DFT results

compound & space group & measured & functional & ΔHf [eV per atom] \\
\hline
Cr₂ZnO₂Cl₄ & C2/m & - & r2SCAN+rVV10 & -1.84 \\
AlBe₂LiS₄ & Pc & - & GGA-PBE & -1.15 \\
NaCu3HfS4 & P-43m & - & GGA-PBE & -0.80 \\
HfAsO₄Cl & C2/c & - & r²SCAN & -2.26 \\
KOH·2H₂O & P4mm & KOH(H2O)2 (phase not stated): formation enthalpy -251.2 kcal/mol (298.15 K) & GGA-PBEsol & -1.25 \\
Li2CoSnO4 & P2/m & - & r2SCAN+U & -1.89 \\
MgKRbF₄ & R3m & - & PBE0 & -3.06 \\
Os2Al3 & I4/mmm & - & r2SCAN+rVV10 & -0.53 \\
ZnPdMn & I4mm & - & r²SCAN & -0.41 \\
ScCoH6 & C2/c & - & r²SCAN & -0.27 \\
TiV2H6 & I4/mmm & - & GGA-PBEsol & -0.41 \\
Fe₂BaTe₂Se & Amm2 & - & r²SCAN & -0.88 \\
CrBr2 & P21/c & CrBr2 (monoclinic, C2/m): formation enthalpy -302.1 kJ/mol (298 K) & r2SCAN+rVV10 & -0.97 \\
AuCuI₂ & P2₁/m & - & r2SCAN+rVV10 & -0.03 \\
ZnBe2Pt2S5 & Imm2 & - & HSEsol & -0.91 \\
Rb(HF)F·H2O & Cc & - & r2SCAN+rVV10 & -1.84 \\
MnSrCl₄ & P2₁/c & - & r2SCAN+U & -2.19 \\
Sn₃Li₄Se₅ & R3̄m & - & HSEsol & -0.88 \\
TlMo6Se6S2 & R-3 & - & r²SCAN & -0.66 \\
Tl₅Cs₂SbF₁₀ & P1 & - & r2SCAN+rVV10 & -2.28 \\
TiSb₂S₅ & P2 & - & vdW-DF-cx & -0.50 \\
caesium sulphide & P4/nmm & Cs2S (Pnma): formation enthalpy -87 kcal/mol (298 K) & r2SCAN+rVV10 & -1.24 \\
SnNiS & P2₁3 & - & GGA-PBE & -0.39 \\
KCuF4 & C2/m & - & r²SCAN & -2.20 \\
GaRbS₂ & C2/c & - & GGA-PBE & -1.04 \\
Sc₂KF₇ & Cmmm & - & GGA-PBE & -3.75 \\
γ-CuBr & F-43m & formation enthalpy -104.6 kJ/mol, or -0.5421 eV/atom (298 K) & r2SCAN+rVV10 & -0.30 \\
Mn2TlSbTe & I4mm & - & r²SCAN & -0.34 \\
CrCoLi₂O₄ & R3̄m & - & r2SCAN+U & -2.05 \\
Na2SnS3 & Cc & - & r²SCAN & -0.97 \\
TcReBa₂O₆ & P4/mmm & - & r²SCAN & -2.36 \\
RhMn₄ & I4/m & - & GGA-PBE & -0.05 \\